Q: What does DFT (r2SCAN) give for a freestanding (110) thin film (t = 2.94 nm) of tetragonal MoSi2 (I4/mmm) (13 atomic planes, ordered array of 5.6 O adatoms per nm² on the upper surface)?
A: The relaxed interlayer spacing (layers 1 and 2 from the top) is 2.229 Å, the relaxed interlayer spacing (layers 2 and 3 from the top) is 2.265 Å and the relaxed interlayer spacing (layers 3 and 4 from the top) is 2.264 Å.

Task: estimate the DFT (r2SCAN) result for a freestanding (111) thin film (t = 1.19 nm) of cubic Ag (Fm-3m) (5 atomic planes, ordered array of 6.9 N adatoms per nm² on the upper surface) (remark: magnetic here, unlike the bulk, perhaps spuriously; the adsorbed layer is unstable against desorbing as molecules).
Answer: relaxed interlayer spacing (layers 1 and 2 from the top) 2.384 Å, relaxed interlayer spacing (layers 2 and 3 from the top) 2.362 Å and relaxed interlayer spacing (layers 3 and 4 from the top) 2.370 Å

Q: What does DFT (PBEsol) give for a freestanding (0001) thin film (t = 2.38 nm) of hexagonal Co (P63/mmc) (12-atomic-layer-thick film)?
A: The relaxed interlayer spacing (layers 1 and 2 from the top) is 1.925 Å, the relaxed interlayer spacing (layers 2 and 3 from the top) is 2.014 Å and the relaxed interlayer spacing (layers 3 and 4 from the top) is 1.969 Å.

Q: What does DFT (r2SCAN) give for a freestanding (0001) thin film (t = 1.3 nm) of hexagonal TaN (P-6m2) (9 atomic layers, Ta-terminated on both sides, ordered O adlayer of 6.7 atoms/nm² on the top surface)?
A: The relaxed interlayer spacing (layers 1 and 2 from the top) is 1.478 Å, the relaxed interlayer spacing (layers 2 and 3 from the top) is 1.422 Å and the relaxed interlayer spacing (layers 3 and 4 from the top) is 1.450 Å.